formula & system & functional & remark & Ga 2p binding energy relative to the average for gallium in the defect-free film [eV] \\
\hline
reduced-density amorphous InGaZnO₄ (ρ = 5.53 g cm⁻³) & Ga atom (with a share of the trapped electrons; neighbours O at 1.81, 1.85 and 1.89 Å; nearest metal Zn at 2.59 Å; 1.56 Å from the defect) at an O vacancy (charge 0; the missing O was bonded to 1 In, 1 Ga and 1 Zn; nearest metals Ga at 1.6 Å, In at 1.8 Å, Zn at 1.9 Å, Zn at 3.1 Å and Zn at 3.1 Å) & LAK ΔSCF on r2SCAN geometries & not checked against measurements; a learned potential made the glass; includes a lasting rearrangement of the glass & -0.64 \\